Simulation summary

## transition state for the gas-phase ligand-exchange reaction MoO2(CH3)Br + Al(CH3)3 → MoO2(CH3)2 + Al(CH3)2Br, singlet path
ωB97X-D3(BJ) results
Mo···Br separation in the bond undergoing cleavage: 2.46 Å
Mayer bond order of the breaking Mo–Br bond: 1.01
Al···C separation in the bond undergoing cleavage: 2.63 Å
Mayer bond order of the breaking Al–C bond: 0.18
forming Mo–C bond length: 2.23 Å
MBO(Mo···C) for the bond being formed: 0.97

## homogeneous gas-phase protolytic reaction between MoBr4 and N2H4 producing Mo(NH2NH)Br3 and HBr
ωB97X-D3(BJ) results
Mo–Br bond distance (reacting bond, first reactant): 2.36 Å
Mayer bond index for the Mo-Br bond that reacts in the first reactant: 1.17
q_Hirshfeld(Mo) in the first reactant: 0.49 e
H–N interatomic distance for the bond undergoing reaction in the second reactant: 1.02 Å
MBO of the reacting H–N bond in reactant 2: 0.99